{"formula": "Tl3Cu2Br2Cl5", "sg": "I4/mmm, no. 139", "xc": "r2SCAN+rVV10", "formation enthalpy [eV per atom]": -0.93}
{"formula": "YRh2B2", "sg": "Fddd, no. 70", "xc": "r2SCAN", "interband part of Im ε(ω) at a photon energy of 3 eV": 13, "interband part of Im ε(ω) at a photon energy of 5 eV": 8.5}
{"formula": "C8H9NO3", "sg": "P-1, no. 2", "xc": "r2SCAN+rVV10", "E above hull [meV atom⁻¹]": 186, "cohesive energy [eV per atom]": 4.92, "volumetric mass density [g cm⁻³]": 1.55}
{"formula": "Ni2MnO2(BO3)", "sg": "Pbam", "xc": "r2SCAN+U", "formation enthalpy [eV per atom]": -1.90}
{"formula": "KCeMo2O8", "sg": "P-3m1, no. 164", "xc": "HSE06", "calculated minimum direct band gap [eV]": 3.02}
{"formula": "Sr2AgSi3", "sg": "Fmmm", "xc": "r2SCAN", "Drude plasma frequency [eV]": 1.54, "root-mean-square Fermi velocity [×10⁵ m/s]": 4.25, "ρλ [×10⁻¹⁶ Ω m²]": 90.1, "smallest principal plasma frequency [eV]": 1.21, "largest principal value of ωp [eV]": 1.90, "ρλ product along the best axis [×10⁻¹⁶ Ω m²]": 62.0}
{"formula": "HfPd6Au", "sg": "P4/mmm", "xc": "r2SCAN", "wavelength of the reflectance dip [nm]": 720, "minimum reflectance of the dip [%]": 48}
{"formula": "MgIrPdZn", "sg": "F-43m, no. 216", "xc": "r2SCAN", "shear modulus μ [GPa]": 70.7, "tensile modulus [GPa]": 185, "transverse contraction ratio": 0.31, "volumetric mass density [g cm⁻³]": 11.3, "bulk modulus B [GPa]": 162, "universal anisotropy factor AU": 0.89}
{"formula": "HgVSbCl6", "sg": "P312, no. 149", "xc": "r2SCAN+U+rVV10", "effective hole mass parallel to the ab plane [m_e]": 5.2, "hole effective mass along the c axis [m_e]": 2.0}
{"formula": "CaVF6", "sg": "P-1", "xc": "r2SCAN+U", "shortest V–F bond length [Å]": 1.84, "shortest Ca–F bond length [Å]": 2.24}
{"formula": "Cu6Zn3Ga2", "sg": "C2/m, no. 12", "xc": "r2SCAN", "reflectance at a wavelength of 450 nm [%]": 63, "reflectance at a wavelength of 550 nm [%]": 65, "reflectance at a wavelength of 633 nm [%]": 70, "reflectance at a wavelength of 650 nm [%]": 71}
{"formula": "Sc3Rh4Sn", "sg": "R-3m, no. 166", "xc": "r2SCAN", "DOS at EF [per eV per atom]": 0.76}
{"formula": "SrCaCoN2", "sg": "C2/m, no. 12", "xc": "r2SCAN", "electron occupation of the 3d subshell per cobalt atom": 7.4, "centroid of the occupied Co 3d PDOS (E_VBM = 0) [eV]": -2.74, "electron occupation of the 2p subshell per nitrogen atom": 4.6, "centroid of the occupied N 2p PDOS (E_VBM = 0) [eV]": -3.12}
{"formula": "Zr5Si2Te", "sg": "I4/mcm, no. 140", "xc": "r2SCAN", "reflectance at a wavelength of 450 nm [%]": 46, "reflectance at a wavelength of 550 nm [%]": 47, "reflectance at a wavelength of 633 nm [%]": 49, "reflectance at a wavelength of 650 nm [%]": 50}
{"formula": "Y3Al2Ge4", "sg": "C2/m, no. 12", "xc": "r2SCAN", "⟨q_Bader⟩(Y) [e]": 1.64, "⟨q_Bader⟩(Al) [e]": 1.49, "⟨q_Bader⟩(Ge) [e]": -1.98}
{"formula": "CaNi2Al4", "sg": "Pnma, no. 62", "xc": "r2SCAN", "spectral extent of optical hyperbolicity [eV]": 0.00, "mean ε2 over 800–2500 nm (interband only, no Drude term)": 52}